DFT results

RPBE ΔSCF on r²SCAN+rVV10 geometries run on Mo(110) surface with a 1/2 ML (2×1) oxygen overlayer in threefold sites, Cl atom (bonded to 3 Mo of the surface) of reacted AlCl3 (split into AlCl2 (on O) and Cl (on Mo)), adsorbate coverage of 0.89 per nm² (remark: not checked against measurements; other products may be lower) finished: core-level Cl 2p3/2 binding-energy shift (relative to Cl bonded to Al in gaseous AlCl3, after adding the adsorbate-free surface's work function) = -2.40 eV
r2SCAN run on α-quartz SiO2 (P3221), interstitial N, charge +1 (remark: such values missed their lab check) finished: initial-state O 1s binding-energy shift from the perfect crystal (one atom 0.6 Å from the defect's centre) = 4.50 eV, initial-state O 1s binding-energy shift from the perfect crystal (one atom 2.6 Å from the defect's centre) = 1.25 eV, initial-state O 1s binding-energy shift from the perfect crystal (one atom 2.7 Å from the defect's centre) = 1.37 eV, initial-state O 1s binding-energy shift from the perfect crystal (one atom 2.8 Å from the defect's centre) = 1.44 eV, initial-state O 1s binding-energy shift from the perfect crystal (one atom 2.9 Å from the defect's centre) = 0.88 eV, initial-state O 1s binding-energy shift from the perfect crystal (one atom 3.1 Å from the defect's centre, the 4th highest in value of 4 sorts there) = 0.72 eV
DD-PBE0 run on amorphous In-Mg oxide (In:Mg = 5:1) (remark: a learned potential made the glass; not checked against measurements; larger cells give narrower gaps) finished: theoretical gap with tail states = 2.87 eV
ωB97X-D3(BJ) run on gaseous TeCl⁺, triplet, cation of: tellurium monochloride finished: Te-Cl distance = 2.210 Å